{"compound": "Sr2CoRhO6", "space_group": "C2/m", "method": "r2SCAN+U", "mean phonon frequency [cm-1]": 300, "Debye temperature of the mean phonon frequency [K]": 575, "widest phonon gap [cm-1]": 33, "zero point energy [meV/atom]": 55.7, "isochoric specific heat at 298 K [J/(g K)]": 0.473}